Formula & Symmetry & Functional & Remark & Alloy formation enthalpy from the C2/c parent compounds KAgSiO$_{3}$ and KAgGeO$_{3}$ [meV atom⁻¹] \\
\hline
K$_{2}$Ag$_{2}$SiGeO$_{6}$ & No. 5 & SevenNet-l3i5 (machine-learned potential) & doubtful: the cell and its end members may not have kept one structure & 1.448 \\